Calculated properties

At the r²SCAN with a full core hole level, an O atom (of a hydroxyl; neighbours Ga at 1.89 Å (which has 4 O), Ga at 1.94 Å (4 O); H at 0.968 Å; 0.97 Å from the defect) at interstitial H (charge +1; as a hydroxyl; nearest metals Ga at 2.5 Å, Ga at 2.6 Å, Ga at 3.1 Å, Ga at 3.4 Å and Ga at 3.5 Å) in amorphous Ga-Zn oxide (Ga:Zn = 5:1) (remark: such values missed their lab check; a learned potential made the glass) shows an O K-edge XAS onset shift vs. the same atom in the defect-free structure of 3.08 eV and a defect-induced shift of the same atom's O K-edge absorption centroid of 1.19 eV. According to r²SCAN + T-matrix and Boltzmann transport, the point defect Ir_In in GaInZnO4 [#160] (ordered model, neutral, 1e20 defects/cm³) (remark: this method missed its lab check; the real, disordered material conducts heat much less well) has a ⟨τ_ph-def⁻¹⟩ at 0.5 THz (mass difference only) of 0.0075 ns⁻¹, a ⟨τ_ph-def⁻¹⟩ at 1 THz (mass difference only) of 0.13 ns⁻¹, a ⟨τ_ph-def⁻¹⟩ at 1.5 THz (mass difference only) of 0.91 ns⁻¹, a ⟨τ_ph-def⁻¹⟩ at 2 THz (mass difference only) of 8.7 ns⁻¹, a ⟨τ_ph-def⁻¹⟩ at 3 THz (mass difference only) of 17 ns⁻¹ and a ⟨τ_ph-def⁻¹⟩ at 4 THz (mass difference only) of 31 ns⁻¹. At the binary-encounter-Bethe (BEB) theory on G0W0 levels//ωB97X-D3(BJ) level, gaseous Si(NEtMe)(OMe)3 (name: (ethylmethylamino)trimethoxysilane) (remark: not checked against measurements) shows a total EI cross section (70 eV) of 28.3 Å², a total EI cross section (100 eV) of 27.9 Å², a total EI cross section (200 eV) of 22.6 Å², a total EI cross section (500 eV) of 13.4 Å² and a total EI cross section (1000 eV) of 8.19 Å². At the PBEsol ΔSCF on r²SCAN+rVV10 geometries level, an N atom (in C6H18N3Zr; bonded to 2 C and Zr; one of 2 alike) of the adsorbed product of the step O-H* + Zr(NMe2)4 → O-Zr(NMe2)3* + HNMe2 on hydroxylated monoclinic ZrO2(001), with 7.5 bridging OH per nm² (coverage 0.93 per nm²) (remark: not checked against measurements; the product may have lower forms) shows a core-level shift (CLS) of N 1s relative to N with 2 C and one Zr as bonded neighbours in the isolated Zr(NMe2)4 molecule of -0.49 eV. At the rev-vdW-DF2 level, SiH2CH3 on the Si-terminated (112) surface of tetragonal MoSi2 bearing 1.8 C6H6 species per nm² (1.65 nm² cell) shows a net charge of the adsorbed species by Bader analysis of 0.00 e, a change in work function due to adsorption of 0.06 eV and a highest adsorbate normal-mode frequency (harmonic approximation) of 3017 cm^-1. According to r²SCAN+rVV10, the band of the up-and-down vibration of H bonded to three Mo (mixed with the in-plane vibration of H bonded to three Mo; 3 modes per cell) at the reacting site after the step SiH2* → SiH* + H* (earlier: SiH4 dissociates at its bond to H, then the fragment gives H to the face) on bare Mo(110) surface (1.1 nm² cell) (remark: the product may have lower forms) has a contrib. of named motion to band of 75 %. At the r²SCAN on HSE06 geometries level, a nearest-neighbor N_O–Si_La pair in A-type La2O3 (charge -1, spin 1/2, on the O site with 4 La at a mean 2.39 Å, about C1 symmetry, nucleus: La with 7 O at 2.32 to 2.79 Å, 3.86 Å from the atom with the most spin) (remark: this charge is never the stable one; the cell is far too small for this state; the isotropic part lacks core polarization) shows a ¹³⁹La Fermi contact hyperfine coupling of 20.6 MHz and an anisotropic ¹³⁹La hyperfine coupling constant b (A∥ = a + 2b) of -0.38 MHz. At the BEEF-vdW on rev-vdW-DF2 geometries level, an ordered monolayer of the aminosilane C15H36N2Si (O-H* + R-SiMe2(NMe2) → O-SiMe2R* + HNMe2, R = 11-aminoundecyl) on 4H-SiC(0001) with one OH on every top-layer Si atom (remark: this kind of calculation missed its lab check; on the hexagonally stacked one of this polytype's two terraces) shows a packing density with the lowest energy per molecule among 2.04, 2.44 and 3.05 of 2.04 molecules/nm². At the HSE06 level, the point defect S_O in ordered Hf0.5Zr0.5O2 [#7] (on the O site with 2 Hf + 2 Zr neighbours at a mean 2.19 Å, net spin 1 μB at charge +5 and 0 μB at charge +4, in a metastable form at charge +4) (remark: it has rearranged away from the named sites; one charge is never the lowest (negative U); an unsure charge correction; a lower structure may be missing) shows a ΔQ in the one-dimensional configuration coordinate diagram (+5/+4) of 7.10 amu^½ Å and a ΔR_max between charge states +5 and +4 of 0.93 Å. At the HISS level, an O vacancy near the interface of orthorhombic HfO2(100) on amorphous SiO2 (0.7 Å into the orthorhombic HfO2 from interface 1) (remark: one site in one model; the same calculation in HSE06 missed its lab check) shows a (0/-1) charge transition level above the VBM of orthorhombic HfO2 of 6.48 eV and a (-1/-2) charge transition level above the VBM of orthorhombic HfO2 of 6.63 eV. At the ωB97X-D3(BJ) level, the product-complex minimum on the gas-phase potential energy surface for the protolysis Nb(CH3O)5 + HCl → Nb(CH3O)4Cl + CH3OH (singlet) shows an entropy change from the isolated reactants at 298 K and 1 bar of -150.0 J/(mol K) and a net Hirshfeld charge on the first reactant moiety of 0.16 e. At the r2SCAN level, Si diffusion along the coincidence interface of Rh(111) with bcc Ta(110) (matched at 6:5 surface cells, rotated by 19.5°, Ta strained by -0.4% and -2.4%) (remark: this method missed its lab check; an idealized interface; metastable, as the host can rebuild around the defect; may depend on the cell's width) shows a Q along [-101] (formation + migration) of 2.08 eV, a Q along [1-21] (formation + migration) of 2.08 eV, an activation energy in the easiest direction minus the bulk value of -0.77 eV and an activation enthalpy of s·δ·D_gb relative to volume diffusion, lowest-energy direction of -0.84 eV. According to HSE06 on r²SCAN geometries, InSb (F-43m) with Sn replacing 3.12% of the In atoms (4.5×10²⁰ cm⁻³) (periodic array of neutral dopants, at the undoped r2SCAN+rVV10 lattice, no spin-orbit coupling) (remark: not checked against measurements) has a cell volume times rms matrix element of the dopant potential between conduction states separated by 0.83 Å⁻¹ and lying 0.74 eV from the band edge of 200 eV Å³. According to PBEsol ΔSCF on r²SCAN+rVV10 geometries, a surface Al atom (bonded to 4 Al, and to Cl and W of the adsorbate; 1.2 Å above the adsorbate-free surface's top heavy atom) beside the adsorbed product of the step WCl4* → WCl3* + Cl* (earlier: WCl5 dissociates at its bond to Cl) on pristine Al(111) (coverage 0.91 per nm²) (remark: its lab check passed, but had no case like this; the product may have lower forms) has a BE(Al 2p3/2) relative to the Fermi edge with single-line experimental calibration of 72.76 eV and an Al 2p3/2 core-level shift with respect to the substrate line of 0.12 eV. According to r²SCAN-D4/SMD//B3LYP-D4, the aqueous Si(OH)2F-OSiH3 + HF2⁻ reaction (Si–O cleavage, SiO2 cluster model) (no further explicit waters, etchant at 1 mol/L, associative path) (remark: this method missed its lab check; with so few waters the barrier may be far off) has an effective activation Gibbs energy at 25 °C (maximum rise above the lowest preceding minimum, reactants included) of 34.7 kJ mol⁻¹ and a log10 of the pseudo-first-order Eyring rate constant per bond in s⁻¹ at 25 °C and 1 mol/L etchant of 6.7. At the ωB97M-V//ωB97X-D3(BJ) level, the gas-phase ion-pair formation e⁻ + HfCl2(NMe2)2 → HfCl2(NMe2)⁻ + NMe2⁺ (rearranged) + e⁻ (remark: not checked against measurements) shows a 0 K thermochemical limit for the reaction of 9.06 eV. According to HSE06, V_O near the interfaces of SiO2 on polar-terminated GaN (2.5 Å into the amorphous SiO2 from interface 1, the Ga face, (0001), of GaN against SiO2) (remark: one site in one model; a metastable level; this method missed its lab check) has a (+1/0) charge transition level above the VBM of GaN of 0.82 eV. According to binary-encounter-Bethe (BEB) theory on G0W0 levels//ωB97X-D3(BJ), gaseous NiCl2(AsH3) (name: (arsine)dichloronickel) (remark: not checked against measurements) has a total EI cross section (70 eV) of 14.3 Å², a total EI cross section (100 eV) of 14.1 Å², a total EI cross section (200 eV) of 11.6 Å², a total EI cross section (500 eV) of 7.18 Å² and a total EI cross section (1000 eV) of 4.46 Å². According to DD-PBE0 on HSE06 geometries, a nearest-neighbor Hf_Y–N_O pair in cubic Y2O3 [#206] (charge -1, spin 1/2, on the Y site with 6 O at a mean 2.28 Å, about C1 symmetry, nucleus: Y with 6 O at 2.24 to 2.36 Å, 3.8 Å from the atom with the most spin) has a Voronoi atomic spin population ρ of 0.145 electrons. According to harmonic transition-state theory on optB88-vdW//rev-vdW-DF2, the reaction SiH3N(C(CH3)(NCH(CH3)2))(CH(CH3)2)* → iPr-amd* + SiH3* on Ni-terminated δ-Ni2Si(100) (axes b < a < c) (iPr-amd: N,N'-diisopropylacetamidinate) (remark: the same calculation in rev-vdW-DF2 missed its lab check on barriers; a lower, chelated state may have been missed; it probably has a faster way to split) has a 200 °C forward rate constant, log10(k/s⁻¹) of 1.0, a 300 °C forward rate constant, log10(k/s⁻¹) of 3.0 and a 400 °C forward rate constant, log10(k/s⁻¹) of 4.4. At the r²SCAN on r²SCAN+rVV10 geometries level, a Si atom (bonded to N and 3 C) of intact adsorbed SiMe3(NMe2) on bixbyite In2O3 exposing an adsorbate-free (111) plane (coverage 0.56 per nm²) shows a ground-state Bader charge of Si of 2.83 e, a net Bader charge of the core-ionized silicon atom, core-hole charge included of 1.99 e and a gain in QTAIM electron population of the adsorbate due to the core hole (exaggerates the charge transfer) of 0.15. At the r2SCAN level, the point defect Re_In in InN shows a QTAIM charge of the Re atom with the defect in the +4 charge state of 2.33 e. At the r2SCAN level, Cl trapped at a vacancy of C in TiC [Fm-3m] (Cl next to 6 Ti and 12 C) (remark: not checked against measurements; the lowest interstitial has a host atom off its site, which may take a high barrier to reach) shows a vacancy trapping energy of interstitial chlorine neglecting zero-point energy (positive when trapping is favorable) of 4.18 eV and an E_bind(Cl_i–vacancy) incl. ZPE (attraction positive) of 4.18 eV. At the transition-state theory on PBEsol level, a single Mn adatom at a square-microfacet (A-type) step on the Ru(0001) surface (remark: the same calculation in r2SCAN+rVV10 missed its lab check on barriers; the prefactor is assumed, and may be tenfold off) shows a push-out rate per path for descending the step at 25 °C of 15 s⁻¹, a push-out rate per path for descending the step at 100 °C of 2700 s⁻¹, a push-out rate per path for descending the step at 250 °C of 1e+06 s⁻¹ and a push-out rate per path for descending the step at 400 °C of 2.7e+07 s⁻¹. According to RPBE//r²SCAN+rVV10, the reaction Sn* + 4 F* + 3 SiBr4(g) → Sn vacancy + SnFBr3(g) + 3 SiFBr3(g) at a top Sn atom (originally bonded to 5 O and 1 F) on fluorinated (110) surface of rutile SnO2 bearing 9.3 F atoms per nm² (1.29 nm² cell) (remark: r2SCAN+rVV10 missed its lab check on which materials etch; sensitive to the slab's thickness) has a ΔE_rxn per atom removed (overall reaction) of -0.31 eV. According to harmonic transition-state theory on RPBE//rev-vdW-DF2, CH2NH2* → CHNH2* + H* on the Si-terminated Mo5Si3(110) surface has a 200 °C forward rate constant, log10(k/s⁻¹) of 3.3, a 300 °C forward rate constant, log10(k/s⁻¹) of 4.9, a 400 °C forward rate constant, log10(k/s⁻¹) of 6.0 and a log10 of the backward rate constant in site⁻¹ s⁻¹ at 300 °C and unit coverages of 4.3. According to r²SCAN+rVV10 with HSE06 band edges, Ag on In's site in zinc-blende InSb [F-43m] (in the growth that favours it most, with chemical potentials relative to the elements of 0 eV for Ag and -0.41 eV for In) (remark: an unsure finite-size correction; not checked against measurements) has an E_f(q = 0, E_F = E_VBM) of 1.55 eV, an E_f(q = -1, E_F = E_VBM) of 1.67 eV, an E_f(q = -2, E_F = E_VBM) of 1.97 eV and an E_form (E_F at midgap) of 1.49 eV. At the r²SCAN+rVV10 level, polar orthorhombic (Pca21) ZrO2 with N on 3.12% of the anion sites and compensating vacancies on 1.56% of the O sites ((111) film at 0% biaxial strain, Zr32O61N2 cell, lowest unconstrained path found for polarization reversal in 32 formula units) (remark: not checked against measurements; its saddle is one of uniform reversal) shows an activation barrier for ferroelectric switching of 30.2 meV per formula unit. At the HSE06 on r²SCAN geometries level, a recoiling O atom in HfO2 (monoclinic baddeleyite structure, axes a < b < c, β = 99°, bonded to 4 Hf, 192-atom cell at 0 K, kicked along [-0.2 -0.29 -1], 33° from pointing at a bonded neighbour, on a line that passes 0.9 Å from the O atom 2.5 Å ahead, one trajectory after a recoil of 42.8 eV) (remark: not checked against measurements) shows a maximum potential energy along the trajectory relative to the perfect crystal of 31.09 eV. At the r²SCAN on HSE06 geometries level, the point defect Cl_i in Si (charge 0, spin 1/2, about C2 symmetry) (remark: the cell is far too small for this state; sensitive to the k-mesh) shows a total chlorine spin population of 0.01 electrons and a total silicon spin population of 1.00 electrons. At the r2SCAN level, an unsupported Ø 0.45 nm nanowire with [110] axial orientation, made of AlSc [#221] (4 atoms per repeat, as Al2Sc2) (remark: this method missed its lab check on elements' work functions; magnetic here, unlike the bulk, perhaps spuriously; counted from a Fermi level inside its gap) shows a WF of 3.30 eV. According to r²SCAN+rVV10 with HSE06 band edges, Pd on Cd's site in wurtzite CdS [P63mc] has a zero-phonon line energy E_ZPL for capture of an electron by the defect with charge +1 of 1.53 eV, a reorganisation energy λ for electron capture by a centre of charge +1 of 0.34 eV, an average vibrational quantum for electron capture by a centre of charge +1 of 28 meV, a lower bound to the Huang-Rhys S factor for electron capture at a centre in charge state +1 of 12.3, a classical ΔE_b for nonradiative electron capture at charge +1 of 1.05 eV and an emission FWHM at 300 K for electron capture in charge state +1 of 0.33 eV.